Calculated properties

Q: What does DFT-r2SCAN give for CrCoNi6 (space group Amm2)?
A: The D(E_F) is 1.00 per eV per atom.

Task: estimate the DFT-r2SCAN result for NbPt5Al4 (space group Pmmm).
Answer: D(E_F) 0.40 per eV per atom

Q: What does DFT-r2SCAN give for Mg2Ag5Zn2 (space group P-6m2)?
A: The D(E_F) is 0.27 per eV per atom.

Task: estimate the DFT-r2SCAN result for Ba5AgZn2 (space group I4/mcm).
Answer: D(E_F) 0.93 per eV per atom

Task: estimate the DFT-r2SCAN result for CoRh2Ir8 (space group C2/m).
Answer: D(E_F) 0.97 per eV per atom

Task: estimate the DFT-r2SCAN result for Zr2PdPt9 (space group P4/mmm).
Answer: D(E_F) 0.80 per eV per atom

Q: What does DFT-r2SCAN give for Nb2RuIr5 (space group Pbam)?
A: The D(E_F) is 0.48 per eV per atom.

Q: What does DFT-r2SCAN give for HfZr2Ni2 (space group P4/mbm)?
A: The D(E_F) is 1.01 per eV per atom.

Task: estimate the DFT-r2SCAN result for Y3Ge5 (space group P-62c).
Answer: D(E_F) 0.22 per eV per atom

Task: estimate the DFT-r2SCAN result for Rh2SnBi (space group Pmc21).
Answer: D(E_F) 0.21 per eV per atom

Task: estimate the DFT-r2SCAN result for CoCuGe (space group P4/nmm).
Answer: D(E_F) 0.31 per eV per atom

Q: What does DFT-r2SCAN give for InNbSeS (space group P3m1)?
A: The D(E_F) is 0.39 per eV per atom.

Task: estimate the DFT-r2SCAN result for ScZr3Ir2 (space group Pmc21).
Answer: D(E_F) 0.81 per eV per atom

Task: estimate the DFT-r2SCAN result for Ir2GeAs (space group Pmc21).
Answer: D(E_F) 0.16 per eV per atom

Q: What does DFT-r2SCAN give for YMgZn3 (space group Cmcm)?
A: The D(E_F) is 0.46 per eV per atom.

Task: estimate the DFT-r2SCAN result for CaNiCuAs2 (space group I-4m2).
Answer: D(E_F) 0.29 per eV per atom